First-principles data

We ran r²SCAN+rVV10 on the (100) surface of TiTe3 (P21/m) and found that its surface energy is 0.26 J/m2. When ZrSiO3 (R-3) is calculated with r²SCAN+U+rVV10, the lattice thermal conductivity along a at 300 K by the Boltzmann equation in r2SCAN+U is 8.63 W/(m K), the lattice thermal conductivity along b at 300 K by the Boltzmann equation in r2SCAN+U is 8.63 W/(m K), the lattice thermal conductivity along c at 300 K by the Boltzmann equation in r2SCAN+U is 8.62 W/(m K), the share of the heat-carrying phonons' scattering that is by four-phonon collisions at 300 K by the Boltzmann equation in r2SCAN+U is 3.6 %, the free path beyond which half of the heat is carried at 300 K by the Boltzmann equation in r2SCAN+U is 46.7 nm and the mean lattice thermal conductivity with one isotope of each element at 300 K by the Boltzmann equation in r2SCAN+U is 8.70 W/(m K). We ran Boltzmann equation in r²SCAN+rVV10 on AgZnInSe3 (Cm) and found that its share of the lattice thermal conductivity that is tunnelling between modes in r2SCAN with dispersion forces at 300 K is 7.70 %, its ratio of the best direction's lattice thermal conductivity to the worst's at 300 K by the Boltzmann equation in r2SCAN is 1.26, its lattice thermal conductivity in its worst direction at 300 K by the Boltzmann equation in r2SCAN is 1.26 W/(m K), its mean width of the phonons, as a share of their frequency, in r2SCAN with dispersion forces at 300 K is 4.6 % and its mean lattice thermal conductivity at 300 K by the Boltzmann equation in r2SCAN is 1.38 W/(m K). When Ta4CoC2 (Cmcm) is calculated with revTPSS, the net moment is 0.00 μB/atom. When the (411) facet of VMo₄Si₃ (vanadium molybdenum silicide) (I4/mcm, #140) is calculated with r2SCAN meta-GGA, the surface energy is 2.65 J/m2. When Al1 Cl4 I3 (Pmn2₁, #31) is calculated with r²SCAN+rVV10, the net moment is 0.00 μB/atom. When ordered Cd₀.₇₅Zn₀.₂₅S (P4̄3m, #215) is calculated with r²SCAN+rVV10, the net moment is 0.00 μB/atom. When the (110) facet of half-Heusler ScPtSb is calculated with r2SCAN meta-GGA, the work function is 3.90 eV. When Ag2 O3 Si1 (P2₁2₁2₁, #19) is calculated with HSE06 hybrid DFT, the calculated least direct gap is 2.02 eV and the calculated band gap with spin-orbit coupling is 2.00 eV. We ran the bands' velocities (r²SCAN, with PBEsol's spin-orbit correction) on Zr₅GaSn₃ intermetallic (P6₃/mcm, #193) and found that its plasma energy in r2SCAN is 2.71 eV. When Ca4 Sb2 Te1 (I4̄2d, #122) (temperature: 300) is calculated with Boltzmann equation in PET-MAD, on a structure that the potential relaxed and DFT didn't, the share of the lattice thermal conductivity that is tunnelling between modes at 300 K by the Boltzmann equation in a learned potential is 14.07 %, the share of the heat-carrying phonons' scattering that is by four-phonon collisions at 300 K by the Boltzmann equation in a learned potential is 6.4 %, the free path beyond which half of the heat is carried at 300 K by the Boltzmann equation in a learned potential is 17.3 nm, the lattice thermal conductivity along a at 300 K by the Boltzmann equation in a learned potential is 1.56 W/(m K), the lattice thermal conductivity along b at 300 K by the Boltzmann equation in a learned potential is 1.56 W/(m K) and the lattice thermal conductivity along c at 300 K by the Boltzmann equation in a learned potential is 1.78 W/(m K). We ran r2SCAN meta-GGA on the (131) surface of Mn2Co3Al (Cmmm) and found that its surface energy is 2.42 J/m2.